Calculated properties

AlN2Zr3 (P63/mmc), point defect Sn_Zr (6-fold site), on 1 of 24 sublattice sites
functional: r²SCAN
remark: doubtful: the cell's symmetry or starting geometry may have kept it from a lower structure
density of states within about 0.4 eV of the Fermi energy: 0.434 states/eV per atom

Ni12AlSi3 (P4/mmm)
functional: PBEsol
density of states within about 0.4 eV of the Fermi energy: 0.791 states/eV per atom
shear modulus (VRH average): 113.1 GPa
E_VRH: 291.6 GPa
elastic modulus C11: 332.9 GPa
elastic modulus C12: 180.1 GPa
elastic modulus C13: 179.3 GPa

delafossite O2PdRh
functional: HSE06
density of states within about 0.4 eV of the Fermi energy: 0.101 states/eV per atom

AuRh3Zn4 (Pmmm)
functional: OFR2
density of states within about 0.4 eV of the Fermi energy: 0.361 states/eV per atom